We ran DFT-PBE on Ga3PAs2 (P3m1) (+0.5% biaxial strain in the (0001) plane) and found that its strain energy is 0.549 meV atom⁻¹ and its direction-averaged in-plane stress σ_ip (positive for tension) is 0.765 GPa.
We ran SevenNet-0 (machine-learned potential) on In4O4SeS (P-6m2) ((0001) plane strained biaxially by -1%) and found that its strain energy is 1.662 meV atom⁻¹ and its direction-averaged in-plane stress σ_ip (positive for tension) is -1.696 GPa.
We ran PET-OMat-S (machine-learned potential) on perovskite BaZrS3 ((010) plane strained biaxially by -1.5%) and found that its strain energy is 4.357 meV atom⁻¹ and its direction-averaged in-plane stress σ_ip (positive for tension) is -1.854 GPa.
When RuCo5 intermetallic (C2/m) ((100) plane strained biaxially by -3%) is calculated with PET-OMat-S (machine-learned potential), the strain energy is 26.35 meV atom⁻¹ and the direction-averaged in-plane stress σ_ip (positive for tension) is -12.36 GPa.
When the tungsten ruthenium oxide WRuO4 (P-421m) (biaxially strained by +3% in the (001) plane, cell otherwise fixed) is calculated with PET-OMat-S (machine-learned potential), the strain energy is 32.39 meV atom⁻¹ and the direction-averaged in-plane stress σ_ip (positive for tension) is 13.98 GPa.
We ran MS2 on the tin silicide SnSi3 (P-4m2) (sheared by +3.6% between the [100] and [001] axes) and found that its strain energy is 5.942 meV atom⁻¹ and its τ_shear is 2.267 GPa.
When α-quartz SiO2 ((0001) plane strained biaxially by -1%) is calculated with rev-vdW-DF2, the strain energy is 0.862 meV atom⁻¹ and the direction-averaged in-plane stress σ_ip (positive for tension) is -0.997 GPa.
We ran PET-OMAD-S (machine-learned potential) on the cobalt boride CoB (Pnma) (+1% [100] uniaxial strain) and found that its strain energy is 0.703 meV atom⁻¹ and its uniaxial normal stress (compression negative) is 2.998 GPa.
When wurtzite InSb ((0001) plane strained biaxially by -1.6%) is calculated with MACE-MPA-0+D3(BJ) (machine-learned potential), the strain energy is 5.215 meV atom⁻¹ and the direction-averaged in-plane stress σ_ip (positive for tension) is -1.529 GPa.
We ran SevenNet-l3i5 (machine-learned potential) on FeB-type HfSi (Pnma) (sheared by +4.5% between the [001] and [010] axes) and found that its strain energy is 6.574 meV atom⁻¹ and its τ_shear is 2.726 GPa.
When Fe4AsP (P4mm) (-1.2% biaxial strain in the (001) plane) is calculated with DFT-PBEsol (remark: doubtful), the strain energy is 2.887 meV atom⁻¹.
When Sn3GeSi8 (Cm) (+2% uniaxial strain along [010]) is calculated with DFT-PBEsol, the strain energy is 3.572 meV atom⁻¹ and the uniaxial normal stress (compression negative) is 2.365 GPa.